Simulation summary

## BeCs4P2(10-10) slab (R-3m), 8.6 Å film
DFT (LDA) results
electron affinity: 1.53 eV